With DFT-LDA, we obtain for PtNiTe4 (platinum nickel telluride) (space group C2/m, no. 12) a mean atomic volume of 22.7 Å^3/atom. With r2SCAN meta-GGA, we obtain for LiFe2IO6 (space group R3) a theoretical band-gap energy of 1.62 eV. Calculations on Ni3ZnC (space group Pm-3m) (+1.6% biaxial strain in the (001) plane) with r2SCAN-L yield a theoretical band-gap energy of 0.00 eV. Calculations on C15 LaRh2 (space group Fd-3m, no. 227) with PBEsol+SOC yield a near-Fermi-level density of states (DOS, window half-width ≈ 0.2 eV) of 0.555 states/eV per atom. Calculations on Be3P2 (beryllium phosphide) (space group P6_3/mmc, no. 194) with r2SCAN+D4 yield a theoretical minimum vertical band gap of 2.274 eV. Calculations on W3Zn2CdMg6 intermetallic (space group Fmmm, no. 69) with r2SCAN meta-GGA yield a formation energy of 0.58 eV/atom. With WC, we obtain for CoPt8 intermetallic (space group I4/mmm, no. 139) a near-Fermi-level density of states (DOS, window half-width ≈ 0.2 eV) of 1.417 states/eV per atom, a spin polarisation in the vicinity of the Fermi level of -32.54 % and a largest local magnetic moment (spin contribution) of 2.114 μ_B. Calculations on YPdAs (space group P-6m2) with HSE06 hybrid DFT yield a theoretical band-gap energy of 0.00 eV.